harmonic transition-state theory on r²SCAN+rVV10//rev-vdW-DF2 run on reaction MoCp(CO)2(NO)* + O* → Mo(CO)2(NO)* + cyclo[CH(O)CHCHCHCH]* on Mo(321) (remark: the same calculation in rev-vdW-DF2 missed its lab check on barriers; only an estimate, as no saddle converged) finished: lg(kf/s⁻¹) at 200 °C, site-normalised, unit coverages = -54.6, lg(kf/s⁻¹) at 300 °C, site-normalised, unit coverages = -42.3, lg(kf/s⁻¹) at 400 °C, site-normalised, unit coverages = -33.7, log10(k_rev/s⁻¹) at 300 °C, per site at unit coverages = -33.0